[r²SCAN+rVV10] a-SiO₂ terminated by OH at an areal density of 4.1 nm⁻², band of the antisymmetric Si-O stretch of OH bonded to Si (mixed with the bend of OH bonded to Si; one mode per cell) at the reacting site before the step O-H* + SiMe3Cl → O-SiMe3* + HCl, 1.5 nm² cell (remark: such values missed their lab check in r2SCAN+rVV10; one small patch, and a learned potential made the glass): harmonic normal-mode frequency = 1026 cm⁻¹, harmonic vibrational frequency upon H-to-D isotopic substitution = 1006 cm⁻¹
[r²SCAN on r²SCAN+rVV10 geometries] Si(100)-(2×1), with one OH and one H on each dimer, and every OH on the same side of the row, N atom (in a molecule with no bond to the surface; bonded to 2 H and C; accepting an H bond from O, donating an H bond to O) of intact adsorbed BuNH2, coverage 0.85 per nm² (remark: the surface is metastable, as it has a lower form): net Bader charge of the nitrogen atom in the ground state = -1.22 e, q_Bader(N) with the core hole (hole charge included) = -1.30 e, change in adsorbate Bader electron population from the ground state to the core-hole state (overestimates electron transfer) = 0.16
[RPBE//rev-vdW-DF2] the reaction Rh(C2H4)2(acac)(g) + 47/4 O2(g) → Rh(s) + 9 CO2(g) + 15/2 H2O(g), acac: acetylacetonate (remark: this method missed its lab check, putting depositions too far uphill): electronic reaction energy ΔEr = -48.58 eV, free energy of reaction, ΔGr, at 200 °C and a partial pressure of 1 bar for each gas = -50.57 eV, free energy of reaction, ΔGr, at 300 °C and a partial pressure of 1 bar for each gas = -51.03 eV, free energy of reaction, ΔGr, at 400 °C and a partial pressure of 1 bar for each gas = -51.49 eV
[hybrid DFT (HSE06)] HZO (HfZrO₄) (#7), (Al_Zr + F_O) complex, polar orthorhombic phase, Hf and Zr in alternate (001) planes, charge -1, spin 1/2, on the O site with 1 Hf and 2 Zr at a mean 2.11 Å, about C1 symmetry, nucleus: F with 1 Al at 1.93 Å, 1 Hf at 2.42 Å and 1 Zr at 2.47 Å, part of the defect, 2.47 Å from the atom with the most spin (remark: in a test radical the isotropic part was over 25% off the all-electron value): principal value of A(¹⁹F) with the smallest magnitude = 129 MHz, intermediate-magnitude principal value of the ¹⁹F hyperfine tensor = 129 MHz, ¹⁹F hyperfine A-tensor eigenvalue with the largest absolute value = 195 MHz, core-polarisation correction to a_iso(¹⁹F) = -11.1 MHz
[HSE06 on r²SCAN geometries] amorphous InGaO_x (In/Ga = 1/5), O atom (bonded to 3 Ga; 3.85 Å from the defect) at interstitial H (charge -1; as a hydroxyl; nearest metals Ga at 2.4 Å, In at 2.6 Å, Ga at 2.6 Å, Ga at 2.9 Å and In at 3.2 Å) (remark: such values missed their lab check; a learned potential made the glass; metals trap two of the electrons, and in HSE06 such forms are almost never as stable as charge +1; includes a lasting rearrangement of the glass): electric quadrupole coupling constant C_Q of the O-17 nucleus = 6.97 MHz
[r²SCAN+rVV10] amorphous Al₂O₃ surface bearing 7.2 OH groups per nm², reaction O-H* + AlMe3 → O-AlMe2* + CH4 (first ligand exchange), 1.11 nm² cell (remark: one patch of a glass that a learned potential made): TS distance between the H and C atoms that become bonded = 1.40 Å, TS distance between the Al and O atoms that become bonded = 3.13 Å, transition-state interatomic distance of the O–H bond broken in the reaction = 1.27 Å, transition-state interatomic distance of the Al–C bond broken in the reaction = 2.11 Å, lower bound on the imaginary frequency of the transition state = 1046 cm⁻¹
[rev-vdW-DF2] reaction Ti(N(CH3)2)2Cl2* + SiH3* → Ti(N(CH3)2)2Cl* + SiH3Cl* on Si-terminated C49-TiSi2(021) (axes a < c < b) (remark: this method missed its lab check): energy barrier measured from the isolated adsorbed reactants = 1.06 eV
[ωB97M-V/C-PCM//B3LYP-D4] reaction of H₃PO₄ with Si(OSiH₃)F₂–OSiH₃ (model compound for SiO₂) that cleaves the Si–O linkage in aqueous solution, 6 further explicit waters, etchant at 1 mol/L, associative path (remark: this method missed its lab check): reactant-complex free energy at 25 °C, referenced to the free reactants = 38.3 kJ mol⁻¹, Gibbs free energy of the first transition state (Si-O bond formation and 2 H transfers) relative to the separated reactants at 25 °C = 64.4 kJ mol⁻¹, free energy of intermediate 1 (adduct) at 25 °C with respect to the separated reactants = 56.6 kJ mol⁻¹, G(TS2, 3 H transfers) − G(separated reactants) at 25 °C = 95.6 kJ mol⁻¹, Gibbs energy ΔG of the 2nd intermediate (addition complex) relative to the infinitely separated reactants at 25 °C = 73.6 kJ mol⁻¹, TS3 free energy vs. free reactants (Si-O bond rupture, 25 °C) = 86.0 kJ mol⁻¹
[ωB97M-V/SMD//B3LYP-D4] the aqueous cleavage of the B-O bond of B(OH)F-OSi(OH)3 (a cluster model of borosilicate glass) by F⁻ with NH4⁺, 3 further explicit waters, etchant at 1 mol/L, its parts already together, associative path (remark: this method missed its lab check; the change with temperature is unreliable; rough, as its top isn't a saddle): Δ‡G at 80 °C (greatest increase from the reactants or any preceding local minimum) = 79.4 kJ mol⁻¹, log10 of the Eyring rate constant per bond (s⁻¹) at 80 °C and 1 M preassociated etchant = 1.1
[HSE06 + one-dimensional multiphonon theory] IGZO (InGaZnO₄) (#10), (W_In + Oᵢ) complex, with its cations ordered, on the In site with 6 O neighbours at a mean 2.19 Å, net spin 1 μB at charge +2 and 0 μB at charge +1, in a metastable form at charge +1 (remark: one charge is never the lowest (negative U); other routes probably dominate; such values missed their lab check badly, and real capture can be far faster): hole capture cross-section σp at 150 K via direct multiphonon emission, defect charge q = +1 before capture = 8e-21 cm², hole capture cross-section σp at 450 K via direct multiphonon emission, defect charge q = +1 before capture = 1.9e-19 cm², nonradiative hole capture coefficient at 300 K, direct multiphonon emission, for a centre initially in charge state +1 = 5.9e-13 cm³/s, activation energy of the hole capture cross section near 300 K for charge state +1 = 0.07 eV
[r²SCAN ΔSCF] hexagonal lanthana, (Y_La + V_O) complex, charge +2, on the O site with 4 La at 2.37 to 2.45 Å, atom: O with 1 Y at 2.39 Å and 5 La at 2.67 to 3.03 Å, 2.4 Å from the defect (remark: such values missed their lab check): oxygen 1s core-electron binding energy minus its value at the same site in the defect-free lattice = 0.28 eV, O 1s XPS chemical shift vs. the mean of all oxygen sites in the defect-free crystal = 0.02 eV, initial-state contribution to the O 1s core-level shift relative to the same site in the perfect crystal = 0.21 eV, final-state relaxation contribution to the O 1s BE shift from the perfect-lattice value at the same site = 0.07 eV
[HSE06 ΔSCF on r²SCAN geometries] periclase (magnesia), (B_Mg + Sc_Mg) complex, charge 0, atom: O with 1 B at 1.50 Å and 4 Mg at 2.08 to 2.33 Å, 1.5 Å from the defect (remark: such values missed their lab check): change in oxygen 1s binding energy from its perfect-crystal value = 0.90 eV
[DFT (r2SCAN)] HfO₂:(La,Mo) in the polar Pca2₁ phase, on 12.5% and 6.25% of cation sites respectively, stress-free, one quasi-random Hf26La4Mo2O64 cell, single domain, axis 1 the long one and 3 along the polarization as counted from fluorite (remark: not checked against measurements): d33,f of a substrate-clamped film along the c axis = -5.55 pm/V
[harmonic transition-state theory on optB88-vdW//rev-vdW-DF2] the reaction Ru(CH2CHCHCH2)(PhEt)* → Ru(cyclo[C(CHCH3)CHCHCHCHCH])(CH2CHCHCH2)* + H* on Ru(0001) precovered with 7.5 NH per nm², 1.59 nm² cell, PhEt: ethylbenzene (remark: the same calculation in rev-vdW-DF2 missed its lab check on clean surfaces' barriers; an adsorbate's ring lies on the surface, and has nearly left its metal; the layer has a lower arrangement that the search missed; may be too fast, as any rise to the separated fragments isn't counted): log10 kf(200 °C) in s⁻¹ = 6.8, log10 kf(300 °C) in s⁻¹ = 7.8, log10 kf(400 °C) in s⁻¹ = 8.5
[r²SCAN+rVV10] freestanding (0001)-oriented film of wurtzite AlN (P63mc, 7 cation layers thick), 2×2 cell, with 3 × (OH⁻ added on the positive face and H⁺ added on the negative face), doped with 1 Sc for Al per 33 Å² cell, dopants in the outermost cation layer at the polarization's negative face (remark: not checked against measurements): solution energy (taking up rock-salt ScN and giving off wurtzite AlN) = 1.603 eV per Sc
[DFT (r2SCAN)] Cu (Fm-3m), Mn-Ru pair (Mn on Cu's site and Ru on Cu's site), 108-site supercell, 2.50 Å apart, on lattice sites 2.53 Å apart, sharing 4 host neighbours: excess relaxation volume of the pair over the two separated defects combined = -0.4 Å3, greatest distance moved by a host atom = 0.07 Å, Bader charge on Mn = 0.71 e, shortest Mn-Cu interatomic distance = 2.56 Å, distance of the manganese atom from its nominal lattice position = 0.01 Å, Bader charge on Ru = -0.34 e
[DFT (r2SCAN)] amorphous 2:1:1 indium-gallium-zinc oxide, O atom (bonded to 2 In and 2 Zn; 2.90 Å from the defect) at an O vacancy (charge 0; the missing O was bonded to 2 In, 1 Ga and 1 Zn; nearest metals Ga at 2.2 Å, Zn at 2.2 Å, In at 2.3 Å, In at 2.6 Å and In at 3.0 Å) (remark: such values missed their lab check; a learned potential made the glass; includes a lasting rearrangement of the glass): electric quadrupole coupling constant C_Q of the O-17 nucleus = -1.17 MHz, quadrupolar asymmetry = 0.76
[PBE0-D3(BJ) on r²SCAN+rVV10 geometries] amorphous TiSi2O6, one Cl2 molecule (remark: not checked against measurements; a learned potential made the glass; for the intact gas, which may also react with the glass; in some cells counted from a lower form of the glass, or a lower path may be missing): median percolation barrier for permeation through 5 glass cells, each measured from the free gas = 1.89 eV, energy barrier for diffusion along the easiest path through the glass (highest point minus lowest-energy site, median of 5 supercells) = 2.38 eV
[hybrid DFT (HSE06)] anatase TiO2 (I41/amd), Co on Ti's site, charge -2, spin 3/2, about C2 symmetry, nucleus: Co with 6 O at 2.02 to 2.13 Å, part of the defect and with the most spin (remark: transition-metal guests' couplings missed their lab check; the orbital term is left out, and may be large): principal component of A(⁵⁹Co) with the smallest absolute value = -113 MHz, cobalt-59 hyperfine coupling tensor eigenvalue with the second-largest absolute value = -181 MHz, largest-magnitude principal value of the ⁵⁹Co hyperfine tensor = -205 MHz, core contribution to the ⁵⁹Co Fermi-contact hyperfine constant = -234 MHz
[PW6B95-D3(BJ)//ωB97X-D3(BJ)] gas-phase protolysis Ru(dmpd)2 + N2H4 → Ru(NH2NH)(dmpd) + Hdmpd, Hdmpd: 2,4-dimethyl-1,3-pentadiene, dmpd: 2,4-dimethylpentadienyl (remark: the same calculation in ωB97M-V missed its lab check on transition metals' reaction enthalpies): enthalpy of reaction at 298 K = 114.4 kJ mol⁻¹
[r²SCAN+rVV10 with HSE06 band edges] Al₂SbAs (#115), Ni_Al, an ordered alloy (remark: such peaks were too low in GaN; this method missed its lab check on levels): PL band maximum ħω_max for radiative capture of a CBM electron in charge state 0 = 0.61 eV
[RPBE//r²SCAN+rVV10] monoclinic ZrO₂(1̄11) hydroxylated with 2.3 terminal and 2.3 bridging OH plus 2.3 H₂O per nm², etch step *Zr + *OH + HF(g) + NH3(g) → *Zr-F + H2O(g) + NH3(g) (HF turning OH into H2O, with NH3 as the proton's relay), 1.33 nm² cell (remark: not checked against measurements; a higher saddle may lie on the way; the saddle covers only a later part of the step): activation energy Ea referenced to the path's starting point = 0.02 eV, energy of the transition state with respect to the infinitely separated reactants = -1.08 eV
[DFT (r2SCAN)] amorphous Ga-Zn oxide (Ga:Zn = 5:1), O atom (bonded to 3 Ga; 2.60 Å from the defect) at interstitial H (charge -1; as H on metal; nearest metals Ga at 1.5 Å, Ga at 2.5 Å, Ga at 2.8 Å, Ga at 2.9 Å and Ga at 2.9 Å) (remark: not checked against measurements; a learned potential made the glass; usually not the lowest form at this charge; includes a lasting rearrangement of the glass; without the cell's charged background, about 0.2 eV higher per unit of positive charge; with the core hole its sign may differ): ΔEB(O 1s, initial state) with respect to the pristine-film O average = 0.46 eV, O 1s BE shift (initial state only, same atom, defective minus pristine) = -0.15 eV
[DFT-PBEsol] wurtzite GaN with Zn on 8.33% of the cation sites and Si on 8.33% of the cation sites, (0001) film at -2% biaxial strain, one quasi-random Ga40Zn4Si4N48 cell, lowest unconstrained path found for polarization reversal in 48 formula units (remark: not checked against measurements): switching barrier Eb = 110.7 meV per formula unit
[DFT (r2SCAN)] amorphous InZnO_x (In/Zn = 1/3), O atom (bonded to 1 In and 3 Zn; 3.69 Å from the defect) at interstitial H (charge +1; as a hydroxyl; nearest metals Zn at 2.4 Å, Zn at 2.4 Å, Zn at 2.5 Å, Zn at 2.5 Å and In at 3.0 Å) (remark: not checked against measurements; a learned potential made the glass; includes a lasting rearrangement of the glass; without the cell's charged background, about 0.2 eV higher per unit of positive charge; with the core hole its sign may differ): ΔEB(O 1s, initial state) with respect to the pristine-film O average = -0.12 eV, O 1s BE shift (initial state only, same atom, defective minus pristine) = 0.03 eV
[RPBE at r²SCAN's lattice] wurtzite zinc(II) oxide, (N_O + V_O) complex, charge +2, Cs symmetry, local vibrational mode: the only one (remark: its lab check passed, but had no case like this): mode frequency (harmonic) = 670 cm⁻¹
[RPBE] B diffusion along the Σ7 (321)[-111] symmetric tilt grain boundary in fcc Ir (remark: the same calculation in r2SCAN missed its lab check): Ea along [1̄11], with any defect formation energy included = 0.87 eV, Ea along [14̄5], with any defect formation energy included = 1.69 eV, activation energy in the easiest direction minus the bulk value = -1.39 eV, Qgb − Qv + E_seg (minimum over directions, E_seg < 0 for segregation) = -2.88 eV
[LAK on r²SCAN geometries] 4H-SiC:Zn (P63mc, [Zn] = 1.3×10²¹ cm⁻³, 2.78% of C sites), periodic array of neutral dopants, site beside 4 Si (hexagonal), at the undoped r2SCAN lattice, site symmetry 3m, no spin-orbit coupling (remark: not checked against measurements; another form is close in energy, and other methods may prefer it; other states lie between the host-like edges): calculated change in the gap between the host-like VBM and CBM on doping = 0.187 eV
[r²SCAN on HSE06 geometries] β-gallium(III) oxide, (F_O + Fe_Ga) complex, charge +1, spin 5/2, on the O site with 3 Ga at a mean 1.91 Å and the Ga site with 6 O at a mean 2.00 Å, about C1 symmetry, nucleus: O with 3 Ga at 1.87 to 2.14 Å and 1 Fe at 2.02 Å, 2.02 Å from the atom with the most spin (remark: in a test radical the isotropic part was over 25% off the all-electron value): isotropic hyperfine parameter a for ¹⁷O = -11.7 MHz, ¹⁷O dipolar hyperfine coupling T (A∥ = a_iso + 2T) = -2.95 MHz
[r²SCAN with a full core hole] amorphous InGaO_x (In/Ga = 1/2), O atom (neighbours In at 2.11 Å (which has 5 O), Ga at 2.14 Å (5 O), In at 2.18 Å (6 O), In at 2.19 Å (5 O)), defect-free, quenched sample 5, 1 eV broadening, energy scale calibrated to ZnO's measured peak (remark: not checked against measurements; a learned potential made the glass): X-ray absorption cross-section σ at O K-edge peak 1 of 4 = 1.27 Mb, cross section at the 2nd of 4 maxima in the O K-edge NEXAFS = 0.83 Mb, absolute height of the 3rd of 4 oxygen K-edge absorption peaks = 0.87 Mb, σ_peak (O K-edge, peak 4 of 4) = 0.37 Mb
[DFT (r2SCAN)] polar orthorhombic (Pca21) Hf0.5Zr0.5O2 with Sr on 6.25% of the cation sites and Ta on 12.5% of the cation sites, stress-free, one quasi-random Hf13Zr13Ta4Sr2O64 cell, uniform polarization reversal with oxygen crossing the cation planes, through Pbcm (remark: the same calculation in r2SCAN+rVV10 missed its lab check; real films switch at far lower fields): forward-switching intrinsic Ec, from the steepest gradient of the energy–polarization path = 14.8 MV/cm, ideal coercive field from the steepest point of the switching energy profile, backward = 16.3 MV/cm
[HSE06 on r²SCAN geometries] dimolybdenum carbide (Mo₂C) (#60), vacancy-mediated Mo self-diffusion, self-diffusion, axes a < c < b (remark: not checked against measurements; a hybrid on so coarse a k-mesh is unreliable in a metal; activation energies built on it missed their lab check): migration energy in the (010) plane = 2.65 eV